Computed values

[DFT (r2SCAN)] Ca₄MgTe₃S₂ in Imm2, #44 (remark: doubtful: the cell and its end members may not have kept one structure): E_mix (ref. Ca₄MgS₅ and Ca₄MgTe₅, both Immm) = 61.14 meV per atom